cubic rhodium aluminide (RhAl) in Pm-3m, cubic, suspended (100)-oriented film, 1.04 nm in thickness,, 7 atomic layers thick, Al-terminated top and bottom, current in the [011] direction at 300 K
functional: DFT-r2SCAN
remark: not checked against measurements; the relaxation wasn't fully converged; magnetic here, unlike the bulk, perhaps spuriously; functionals differ widely on its moments
ballistic conductance per width (Fermi level shifted by -0.2 eV): 7.09 G₀/nm
ballistic conductance per width (Fermi level shifted by -0.1 eV): 8.08 G₀/nm
ballistic conductance per width (Fermi level shifted by +0.1 eV): 9.90 G₀/nm
ballistic conductance per width (Fermi level shifted by +0.2 eV): 10.8 G₀/nm

β-phase Si₃N₄(0001) with surface densities of 6.0 nm⁻² for fluorine and 6.0 nm⁻² for NH, etch step (*N)SiF3 + *Si-F → *N-*Si + SiF4(g), where the two that stay were already bonded before the step (SiF4 leaving, with a neighbour's F; once the site has reacted with 2 HF), A = 1.50 nm² per surface cell
functional: HSE06-D3(BJ)//r2SCAN+rVV10
remark: not checked against measurements; the product is barely a minimum
reaction energy (to the adsorbed products, before desorption): 2.74 eV

gaseous Co(SiCl3)(CO)4, name: tetracarbonyl(trichlorosilyl)cobalt
functional: binary-encounter-Bethe (BEB) theory on Hartree-Fock orbitals with an ωB97M-V threshold
remark: not checked against measurements; its ionization threshold is unsure; Hartree-Fock's electronic state may differ from DFT's
total electron-impact ionization cross section at 10 eV: 0.168 Å²
total electron-impact ionization cross section at 12 eV: 0.493 Å²
total electron-impact ionization cross section at 15 eV: 2.06 Å²
total electron-impact ionization cross section at 20 eV: 5.81 Å²
total electron-impact ionization cross section at 30 eV: 13.0 Å²
total electron-impact ionization cross section at 50 eV: 20.1 Å²

dissociative (e,2e) ionization of gas-phase (SiF₃)₂O to SiF₃⁺ and neutral SiF₃O, parent molecule: hexafluorodisiloxane
functional: CCSD(T)//ωB97X-D3(BJ)
remark: not checked against measurements
thermochemical threshold energy at 0 K: 15.61 eV

cubic diamond (carbon), Ba_C, charge state 0, defect concentration 1×10²⁰ cm⁻³, T = 300 K, within the RTA
functional: PBEsol (partly with r2SCAN force constants) + T-matrix and Boltzmann transport
remark: the same calculation in r2SCAN missed its lab check; from a small supercell, whose images affect the defect strongly
phonon frequency (below which 50% of the heat is carried): 11 THz
phonon mean free path (below which 50% of the heat is carried): 120 nm

Ga-Zn-O in the amorphous phase (Ga:Zn at. ratio 2:1), O atom (bonded to 3 Ga and 1 Zn; to 2 Ga and 1 Zn without the defect; 3.02 Å from the defect) at an O vacancy holding one H (charge -1; as H on metal; the missing O was bonded to 3 Ga; nearest metals Ga at 1.4 Å, Ga at 1.6 Å, Ga at 2.2 Å, Ga at 3.4 Å and Zn at 3.4 Å)
functional: HSE06 on r2SCAN geometries
remark: such values missed their lab check; a learned potential made the glass; metals trap two of the electrons, and in HSE06 such forms are almost never as stable as charge +1; the sign means little, as η is near 1
quadrupole coupling C_Q of ¹⁷O: -3.28 MHz

antipolar orthorhombic (Pbca) Hf0.5Zr0.5O2 with Cd on 3.12% of the cation sites and compensating vacancies on 1.56% of the O sites, stress-free, one quasi-random Zr16Hf15CdO63 cell
functional: DFT-r2SCAN
remark: not checked against measurements
theoretical band gap (counting any defect levels): 3.9 eV

Mo(NH₃)F₄ on Mo/N-terminated β-Mo₂N(001)
functional: RPBE//rev-vdW-DF2
remark: the same calculation in rev-vdW-DF2 missed its lab check
formation energy (against Mo(s), HF(g), NH3(g) and H2(g)): -4.50 eV

the gas-phase dissociative ionization e⁻ + AlMe3(SMe2) → AlMe3⁺ + Me2S + 2 e⁻
functional: ωB97M-V//ωB97X-D3(BJ)
remark: not checked against measurements
thermochemical threshold energy at 0 K: 9.60 eV

an isolated pair of neutral As and Br atoms, lowest electronic state found, classical scattering by the repulsive part of the potential, by centre-of-mass energy
functional: scalar-relativistic CCSD(T)
remark: not checked against measurements
momentum-transfer cross section (at 100 eV): 4.24 Å²
momentum-transfer cross section (at 300 eV): 2.57 Å²
momentum-transfer cross section (at 1000 eV): 1.41 Å²

gas-phase dissociation SnCl4(SMe2)⁺ (in loosely held pieces) → SnCl4 + Me2S⁺
functional: ωB97M-V//ωB97X-D3(BJ)
remark: not checked against measurements
dissociation energy at 0 K: 0.37 eV

Cl-covered Si(001)-2×1, reaction GeH4(g) + Cl* → H* + GeH3Cl(g) (exchange with a surface group; the two bonds swap partners) at a surface Ge atom next to Si, 2.36 nm² cell
functional: HSE06-D3(BJ)//r2SCAN+rVV10
remark: not checked against measurements
activation barrier (from the adsorbed state): 1.38 eV
transition-state energy (relative to the separated reactants): 1.19 eV
reverse barrier (from the adsorbed products): 1.21 eV
overall barrier (largest rise from any state to a later one, desorption included): 1.38 eV

dissociation of adsorbed O₂ into 2 O adatoms on Ru(10-15) with C₂H₅ preadsorbed at 5.9 nm⁻², lateral cell area: 1.35 nm²
functional: RPBE//rev-vdW-DF2
remark: the layer has a lower arrangement that the search missed; the layer rearranges into a higher form than its reference, and a lower one may exist; the search may have missed a lower arrangement of the layer; any barrier to entering the layer is left out
energy of the transition state relative to the gas-phase reactant: -0.72 eV

Ba-doped polar orthorhombic ZrO₂ (Pca2₁) with Ba on 3.12% of cation sites and charge-compensating vacancies on 1.56% of O sites, (001)-oriented film at +1% epitaxial strain, biaxial, one Zr₃₁BaO₆₃ special quasirandom structure, uniform switching through the Pbcm phase, oxygen ions passing through the cation planes
functional: r2SCAN+rVV10
volume per cation site (at the transition state): 33.80 Å³
theoretical band gap (at the transition state): 3.6 eV

surface reaction between WBr₅* and BH₂* giving WBr₄* and BH₂Br* on tungsten (110)
functional: harmonic transition-state theory on rev-vdW-DF2
remark: this method missed its lab check on barriers; only an estimate, as no saddle converged
log10 of the forward rate constant in s⁻¹ (200 °C, per site at unit coverages): 11.3
log10 of the forward rate constant in s⁻¹ (300 °C, per site at unit coverages): 11.7
log10 of the forward rate constant in s⁻¹ (400 °C, per site at unit coverages): 12.0
log10 of the backward rate constant in s⁻¹ (300 °C, per site at unit coverages): 10.7

CCHCHCHC* dissociation to CCHCHCC* + H* on the CoAl(110) surface exposing both Al and Co
functional: harmonic transition-state theory on RPBE//rev-vdW-DF2
log10 of the forward rate constant in s⁻¹ (200 °C): -7.3
log10 of the forward rate constant in s⁻¹ (300 °C): -3.7
log10 of the forward rate constant in s⁻¹ (400 °C): -1.2
log10 of the backward rate constant in s⁻¹ (300 °C, per site at unit coverages): -0.7

the gas-phase reaction CH3CH(CH3)CH2CH(CH3)CH3 → CH3CH(CH3)CH2CHCH3 + CH3
functional: a collision-limit estimate on ωB97M-V//PBE0-D3(BJ) with Lindemann falloff
remark: not checked against measurements
log10 of an upper bound on the rate constant in s⁻¹ (300 °C, in 100 Pa of N2): -13.2

rutile (titanium dioxide), Hᵢ–Hᵢ complex, charge 0, spin 1, about C1 symmetry, nucleus: O with 3 Ti at 1.88 to 2.03 Å, 2.03 Å from the atom with the most spin
functional: r2SCAN on HSE06 geometries
remark: the sign means little, as η is near 1
quadrupole coupling eQVzz/h of ¹⁷O: 1.12 MHz

gaseous Ni(guan)2, guan: N,N'-diisopropyl-2-dimethylamidoguanidinato
functional: ωB97M(2)//PBE0-D3(BJ)
remark: a ground state's spin is unsure
energy of the triplet relative to the singlet: 66.2 kJ/mol

Al-for-Ni substitution at the Σ7 (321)[-111] STGB of CsCl-type NiAl, a single antisite in a boundary cell of area 0.92 nm²
functional: DFT-PBEsol
remark: not checked against measurements
Rice-Wang change in the work of separation per antisite atom (negative if embrittling) (antisite atom left where the cleavage finds it): -0.40 eV

bare (100) face of MgO, surface Mg atom (bonded to 5 O, and to Cl of the adsorbate; 0.1 Å above the adsorbate-free surface's top heavy atom; one of 3 alike) beside intact adsorbed Si2Cl6, coverage = 0.71/nm2
functional: PBEsol ΔSCF on r2SCAN+rVV10 geometries
remark: its lab check passed, but had no case like this; its calibration, in a metal, may not carry over; a bond of the surface opens
core-level Mg 2p3/2 binding energy (from the vacuum level of the adsorbate-free surface, calibrated to one measured line): 53.74 eV

α-quartz silica, C_O, charge -1, spin 1/2, about C1 symmetry, nucleus: O with 2 Si at 1.59 to 1.64 Å, 2.81 Å from the atom with the most spin
functional: DFT-HSE06
net p spin on the atom (in its PAW sphere): 0.004 electrons

In-Ga-O in the amorphous phase (In:Ga at. ratio 1:1), O atom (bonded to 3 In at 2.04 to 2.18 Å), defect-free, melt-quenched sample 2
functional: HSE06 on r2SCAN geometries
remark: such values missed their lab check; a learned potential made the glass; the sign means little, as η is near 1
quadrupole coupling C_Q of ¹⁷O: 5.66 MHz

pseudomorphic Mo on Rh(110), 1 monolayer
functional: r2SCAN+rVV10
remark: the slab's magnetism may be an artefact
work function: 4.03 eV
shortest distance from the first layer to substrate Rh: 2.55 Å
Bader charge per atom of the first layer: 0.58 e
magnitude of the top layer's Hirshfeld spin moment per atom: 0.01 μB
top layer's d-band centre relative to the Fermi level: -0.34 eV

the aqueous cleavage of the Si-F bond of Si(OH)3-F by NH3, 3 further explicit waters, etchant at 1 mol/L, associative path
functional: DLPNO-CCSD(T)/CBS//B3LYP-D4 plus ωB97M-V/SMD solvation
remark: this method missed its lab check
Gibbs energy of the reactant complex relative to the separated reactants (25 °C): 21.1 kJ/mol
Gibbs energy of the first transition state relative to the separated reactants (Si-N forms, 25 °C): 36.8 kJ/mol
Gibbs energy of the intermediate relative to the separated reactants (adduct, 25 °C): 21.5 kJ/mol
Gibbs energy of the second transition state relative to the separated reactants (Si-F breaks, 25 °C): 82.2 kJ/mol
Gibbs energy of the product complex relative to the separated reactants (25 °C): 77.5 kJ/mol

gas-phase reaction HfI(OMe)3 → Hf(OMe)3 + I
functional: PBE0-D3(BJ)
Hf-I distance to the leaving ligand in the reactant: 2.751 Å
total Wiberg-Mayer bond order to the leaving ligand: 0.92
relaxed force constant of the bond that breaks: 143 N/m
Bader charge on the leaving ligand in the reactant: -0.65 e
electronic dissociation energy to unrelaxed fragments: 422 kJ/mol

Zr on the Hf sublattice at the 180° domain boundary on (100) in polar orthorhombic HfO₂ (Pca2_1, No. 29), with the tetragonal pattern reversed and the polar layers in register, charge 0, defect at (0, 0, 0) of the non-polar parent's cell, one defect per 51 Å² of wall, wall moving with oxygen crossing the cation plane
functional: PBEsol on r2SCAN+rVV10 geometries
remark: not checked against measurements
barrier for the wall to step through the defect (easier direction): 0.092 eV
barrier for the wall to step through the defect (harder direction): 0.110 eV
highest overall climb for the wall to pass the defect (easier direction): 0.132 eV
highest overall climb for the wall to pass the defect (harder direction): 0.136 eV
barrier for the same area of wall without the defect: 0.103 eV

LiNbO3 in R3c, LiNbO3-type structure, in tension along [10-1-1], other stresses relaxed
functional: DFT-r2SCAN
transverse strain (perpendicular to the load and to [-12-10], at 11.2% tensile strain): -2.1 %
transverse strain (perpendicular to the load and to [-12-10], at 12.5% tensile strain): -2.2 %

first transition state encountered when liquid water cleaves the Si-N bond of Si(OH)₃-NHBH₂ (a cluster representing SiBN), 3 further explicit waters, in pure water, associative path; at this point: Si-O forms and 2 H transfers
functional: ωB97M-V/SMD//B3LYP-D4
Si-N Wiberg bond order (bond to the leaving group): 0.65
intrinsic atomic orbital charge on the central Si: 1.84 e
intrinsic atomic orbital charge on the leaving N: -0.94 e
Si-O Wiberg bond order (forming bond): 0.51

orthorhombic rhodium silicide (RhSi) in Pnma, orthorhombic, stoichiometric compound
functional: RPBE + transition-state theory with r2SCAN vibrations
remark: the same calculation in r2SCAN missed its lab check on diffusion in compounds; a lower path may exist
Arrhenius activation energy at 300 °C of the net-transport (not tracer) diffusivity of Rh (along a): 4.35 eV
log10 of the net-transport (not tracer) diffusivity of Rh in cm²/s at 100 °C (along a): -58.4
log10 of the net-transport (not tracer) diffusivity of Rh in cm²/s at 300 °C (along a): -38.0
log10 of the net-transport (not tracer) diffusivity of Rh in cm²/s at 400 °C (along a): -32.3

aqueous-phase reaction Si(GeH₃)(SiH₃)(OH)-SiH₃ + H2O (Si–Si cleavage, SiGe cluster model), in neat water with 3 additional explicit waters, direct route without adduct formation
functional: B3LYP-D4/C-PCM
remark: this method missed its lab check
Gibbs energy rise at 25 °C (between the two points that set ωB97M-V's barrier): 119.0 kJ/mol

hydroxylated (-111) surface of monoclinic ZrO₂, with 4.5 bridging OH groups per nm², reaction [C2H3O2]* + Ru(tmm)(CO)3 → [C2H3O2]Ru(tmm)(CO)2* + CO (Ru(tmm)(CO)3 = tricarbonyl(trimethylenemethane)ruthenium) at a full inhibitor layer of acetic acid (bound by AcOH + OH* → C2H3O2* + H2O; 4.5 per nm²), slab cell with a surface area of 1.33 nm²
functional: optB88-vdW//r2SCAN+rVV10
remark: not checked against measurements
transition-state energy (relative to the separated reactants): 1.13 eV
activation barrier (from the adsorbed state): 2.02 eV
reaction energy (from the separated reactants to the adsorbed products): 0.77 eV
reaction energy (from the separated reactants to the separated products): 1.24 eV